Simulation summary

intermetallic LaGa$_4$ [#139] | MACE-MPA-0 (machine-learned potential) | formation energy: -0.52 eV/atom
HfSiO$_4$ [#216] | PBEsol | formation energy: -3.10 eV/atom [experiment: HfSiO4 (hafnon (zircon structure), I41/amd): formation enthalpy = -3.5422 eV/atom (298 K, drop solution calorimetry)]
Al$_5$PAsSb$_3$ [#160] | PBEsol | formation energy: -0.22 eV/atom
copper silicide (Cu$_2$Si) [#71] | r²SCAN+D3(BJ) | formation energy: 0.01 eV/atom
intermetallic Rh$_3$Co [#221] | OFR2 | formation energy: 0.06 eV/atom
InOF [#14] | WC (remark: doubtful: it includes the strain energy of another functional's geometry) | formation energy: -2.04 eV/atom
Sr3La3P3TeSe2 [Cm] | MS2 (remark: doubtful: it includes the strain energy of another functional's geometry) | formation energy: -1.80 eV/atom
intermetallic TiIn$_3$ [#139] | optB88-vdW | formation energy: 0.00 eV/atom
intermetallic Nb$_3$Mo$_2$Rh [#123] | r2SCAN | formation energy: -0.23 eV/atom
LiYAuTl [F-43m] | LDA | formation energy: -0.65 eV/atom
intermetallic AgLaCu [#129] | optB88-vdW | formation energy: -0.19 eV/atom
intermetallic TiRu$_2$PtAl$_2$ [#65] | vdW-DF3-opt2 | formation energy: -0.87 eV/atom
BaLaPt4 [F-43m] | WC (remark: doubtful: it includes the strain energy of another functional's geometry) | formation energy: -0.89 eV/atom
intermetallic TiTaHfRu$_3$ [#156] | r²SCAN+SOC | formation energy: -0.69 eV/atom
intermetallic Ca$_3$Pd$_6$Sn$_2$Pb [#12] | LDA (remark: doubtful: it includes the strain energy of another functional's geometry) | formation energy: -0.67 eV/atom
platinum titanium gallium germanide (Pt$_4$TiGa$_3$Ge$_4$) [#215] | HSE06 | formation energy: -0.65 eV/atom
CsRbCaCl2Br2 [I4mm] | PBEsol | formation energy: -2.16 eV/atom
intermetallic HfZrCo$_4$ [#216] | HSE06 | formation energy: 0.23 eV/atom
intermetallic V$_2$W [#12] | RPA@r²SCAN (remark: doubtful: it includes the strain energy of another functional's geometry) | formation energy: -0.01 eV/atom
PbGe12Si3 [P3m1] | HSE06 | formation energy: 0.09 eV/atom
barium strontium calcium silicide (BaSrCa$_2$Si$_2$) [#31] | r2SCAN | formation energy: -0.54 eV/atom
In2GaAlSb3P [P1] | PBEsol | formation energy: -0.14 eV/atom
beryllium mercury sulfide (BeHgS$_2$) [#122] | MACE-MPA-0 (machine-learned potential) | formation energy: -0.56 eV/atom
intermetallic TiCu$_2$Ga [#225] | PET-OMat-S (machine-learned potential) | formation energy: -0.24 eV/atom